The reaction Al* + F* + HBr(g) → AlBr* + HF(g) at a top Al atom (originally bonded to 3 F and 3 O) on fluorinated α-Al2O3(0001) with 10.2 F/nm² (rebuilt surface, 1.37 nm² simulation cell) was studied in ωB97M-V//r2SCAN+rVV10 (remark: not checked against measurements; the starting site has a lower form; the surface has many rebuilt forms, and lower ones may exist), where its reaction energy of the ligand's uptake equals 0.24 eV.
Within PBE0-D3(BJ)//ωB97X-D3(BJ), dissociative electron ionisation of an isolated NbOF molecule into NbO⁺, atomic fluorine and 2 outgoing electrons (remark: not checked against measurements) is found to have a thermochemical threshold energy at 0 K of 12.89 eV.
Within BEEF-vdW + harmonic transition-state theory on rescaled rev-vdW-DF2 geometries and vibrations, carbon in-diffusion at Ir(100) (from the most stable adsorbed state of C to its most stable absorbed state at depth ≤ 2.15 Å, at 1.7 atoms/nm²) (remark: the real surface reconstructs, unlike this one) is found to have a log10 of the rate constant in s⁻¹ (200 °C) of -13.3, a log10 of the rate constant in s⁻¹ (300 °C) of -8.8 and a log10 of the rate constant in s⁻¹ (400 °C) of -5.5.
Within LDA, a bilayer of WSSe (S-W-Se from the bottom) on WSSe (Se-W-S from the bottom) midway between AbA BcB and AbA CaC stacking (stacking notation starts at the bottom, capitals mark anions) (remark: not checked against measurements) is found to have an energy relative to AbA BcB stacking of 19.24 meV per unit cell and an interlayer spacing between the facing atomic planes of 3.033 Å.